Simulation summary

4H-SiC, point defect Pd_Si, 4H polytype, charge 0, spin 1, on the hexagonal site of Si, about Cs symmetry, nucleus: C with 3 Si at 1.84 to 1.85 Å and 1 Pd at 2.10 Å, 2.1 Å from the atom with the most spin | HSE06 hybrid DFT (remark: the ground state is unsure) | isotropic ¹³C hyperfine coupling a: 30.1 MHz | axial ¹³C hyperfine coupling b (A∥ = a + 2b): 14.2 MHz | net spin on the atom (in its Voronoi cell): 0.327 electrons | net s spin on the atom (in its PAW sphere): 0.014 electrons | net p spin on the atom (in its PAW sphere): 0.166 electrons
C (Fd-3m), Zr on C's site, charge +1, spin 1/2, about Cs symmetry, nucleus: C with 4 C at 1.51 to 1.55 Å, 2.25 Å from the atom with the most spin, mean of 2 alike | r2SCAN on HSE06 geometries (remark: in a test radical the isotropic part was over 25% off the all-electron value) | isotropic ¹³C hyperfine coupling a: 9.16 MHz | axial ¹³C hyperfine coupling b (A∥ = a + 2b): 2.05 MHz